First-principles data

monoclinic MnFe$_{2}$ (C2/m, no. 12) by r²SCAN -> 3d-projected electron count per Mn site in the occupied bands 5.7, band center ε_3d − E$_{F}$ of occupied Mn states -2.78 eV, 3d-projected electron count per Fe site in the occupied bands 6.8, band center ε_3d − E$_{F}$ of occupied Fe states -2.56 eV
hexagonal Hf$_{3}$PtAl$_{3}$Ge$_{2}$ (P$\bar{6}$2m, no. 189) by r²SCAN -> wavelength of the reflectance dip 470 nm, dip reflectivity R$_{dip}$ 43 %